First-principles data

At the LDA level, the (010) surface of RbNa4I5 (C2/m) (4.6 Å film) shows an electron affinity of 1.95 eV.

At the TASK level, the (010) face of PbHfO₃ (P2₁/m) (6.9 Å thick layer) shows an electron affinity of 1.16 eV.

According to PBEsol, the (110) face of SrCaHgP₂ (Cmc2₁) (12.3 Å thick layer) has an electron affinity of 2.33 eV.

According to r2SCAN, the (010) face of Na₂ZrSe₃ (C2/m) (6.0 Å thick layer) has an electron affinity of 4.65 eV.

At the r2SCAN level, the (11-20) face of HgGa₄P₄Se (R3m) (5.8 Å thick layer) shows an electron affinity of 4.80 eV.

At the PBEsol level, the (100) surface of Cs4RhO4 (I4/m) (12.9 Å film) (remark: not the ground state) shows an electron affinity of 1.51 eV.

At the r2SCAN+D3(BJ) level, the (010) face of Cs₂NaVO₄ (P2₁/m) (6.1 Å thick layer) shows an electron affinity of 0.60 eV.

At the r2SCAN+rVV10 level, the (10-10) face of wurtzite LiBr (7.2 Å thick layer) shows an electron affinity of 1.71 eV.

At the HISS level, the (010) face of Sc₂InN₃ (C2/c) (9.6 Å thick layer) shows an electron affinity of 3.13 eV.

At the HISS level, a thin (010)-oriented layer of ordered Mg₀.₂Cd₀.₂Zn₀.₆Te (thickness ≈ 9 Å, indices referred to the ordered cell, O substituted for the outermost Te) shows an electron affinity of 3.62 eV.

According to TASK, the (110) face of Li₂CaI₄ (C2/m) (8.6 Å thick layer) has an electron affinity of 1.40 eV.

At the PBEsol level, the (10-10) face of K₄ZnSb₂ (R-3m) (8.6 Å thick layer) shows an electron affinity of 1.92 eV.

At the HSE06 level, the (100) face of TlHfS₂Cl (P2₁/m) (16.0 Å thick layer) shows an electron affinity of 3.75 eV.

According to optB88-vdW, an atomically thin sheet of HfS₂ (R-3m) (1 ML) has an electron affinity of 5.35 eV.

According to HSE06+D3, a sheet of InGaSeTe (P3m1) (2 layers) (remark: doubtful) has an electron affinity of 4.86 eV.

According to r2SCAN+D3(BJ), the (110) face of AgAt (F-43m) (7.0 Å thick layer) has an electron affinity of 3.71 eV.

According to HSE06, a (001) film of Ba2CoN2 (about 13 Å thick (on the ordered crystal's own axes)) (remark: doubtful) has an electron affinity of 0.90 eV.

According to r2SCAN, the (100) face of ordered Mg₀.₂₅Zn₀.₇₅O (C2/m) (11.0 Å thick layer) has an electron affinity of 3.96 eV.

At the HSE06 level, the (100) face of Hg₂ZnSTe₂ (I-4m2) (8.7 Å thick layer) shows an electron affinity of 4.18 eV.

At the r2SCAN level, the (10-10) surface of InGeO3 (P-31m) (4.6 Å film) shows an electron affinity of 4.10 eV.

At the r2SCAN level, a thin (010)-oriented layer of Ag₂AlF₅ (thickness ≈ 14 Å, indices referred to the ordered cell) shows an electron affinity of 5.72 eV.

At the PBEsol level, the (010) face of AgGaSTe (Cc) (8.4 Å thick layer) shows an electron affinity of 3.98 eV.

According to r2SCAN, an atomically thin sheet of SiTe₂ has an electron affinity of 3.62 eV.

At the r2SCAN level, the (11-20) face of CsSrBr₃ (R3c) (4.2 Å thick layer) shows an electron affinity of 1.81 eV.

According to LDA, the (010) face of orthorhombic KCNS (9.9 Å thick layer) has an electron affinity of 2.07 eV.

According to PBEsol, the (100) face of AgZn₂BO₄ (I-42m) (11.8 Å thick layer) has an electron affinity of 5.87 eV.

At the HSE06 level, a thin (11-20)-oriented layer of ordered Ga₀.₇₅Al₀.₂₅P₀.₂₅Sb₀.₇₅ (thickness ≈ 8 Å, indices referred to the ordered cell, As substituted for the outermost Sb) shows an electron affinity of 3.76 eV.

According to r2SCAN, a sheet of HfTiS2Se2 (Pm) (3 layers) has an electron affinity of 5.62 eV.

According to r2SCAN+rVV10, an atomically thin sheet of AuAsTe (Pca2₁) (2 layers thick) has an electron affinity of 4.23 eV.

At the PBEsol level, the (010) face of CdSbO₂Cl (P2₁/m) (8.0 Å thick layer) shows an electron affinity of 3.61 eV.

According to r2SCAN, the (11-20) surface of KRhSe2 (R-3m) (9.6 Å film) has an electron affinity of 3.45 eV.

According to optB88-vdW, the (001) face of GaVO₄ (C2/m) (18.6 Å thick layer) has an electron affinity of 4.78 eV.